{"formula": "otherwise clean Si(001)-2×1", "case": "reaction CH3* + H* → CH4(g) (recombinative desorption) at the two atoms of one dimer (Si-CH3 and Si-H), 2.36 nm² cell", "xc": "RPBE//r²SCAN+rVV10", "remark": "not checked against measurements", "energy of reaction to the separated products [eV]": 1.29}
{"formula": "SiI + H → HI + Si (all species adsorbed on Si-terminated PtSi(011), cell axes b < a < c)", "xc": "optB88-vdW//rev-vdW-DF2", "remark": "not checked against measurements", "ΔE_rxn (species adsorbed separately) [eV]": 1.73}